Calculated properties

Crystal, System, Theory, Result
clean GaAs(110), "etch step HF(g) → F (on 1 Ga) + H (on 1 As) (HF splitting its H-F bond, starting over Ga and As), 1.35 nm² cell", r2SCAN+rVV10, fluorine–hydrogen separation in the transition state for the bond that breaks 1.33 Å; TS imag. freq. (lower limit) 805 cm^-1
Co(0001) at zero adsorbate coverage, "etch step HF(g) → F (on 3 Co) + H (on 3 Co) (HF breaking its H-F bond), 0.84 nm² cell", r2SCAN+rVV10, interatomic F-H distance in the activated complex (bond cleaved by the reaction) 1.34 Å; lower-bound estimate of the imaginary harmonic frequency at the transition state 1053 cm^-1
anatase TiO2(001) hydroxylated to 4.7 terminal OH per nm², "etch step HF(g) → F (on 1 Ti) + H (on 1 O) (HF splitting its H-F bond, starting over Ti and O), 1.28 nm² cell", r2SCAN+rVV10, interatomic F-H distance in the activated complex (bond cleaved by the reaction) 1.16 Å; lower-bound estimate of the imaginary harmonic frequency at the transition state 542 cm^-1
otherwise clean Si(001)-2×1, "reaction F* + H* → HF(g) (recombinative desorption) at neighbouring atoms of two dimers in one row (Si-F and Si-H), 2.36 nm² cell", r2SCAN+rVV10, "d(F–H) at the TS (bond formed) 1.07 Å; R(Si-H) in the transition-state geometry, bond broken 2.08 Å; R(Si-F) in the transition-state geometry, bond broken 1.96 Å; lower-bound estimate of the transition structure's imaginary frequency 280 cm^-1"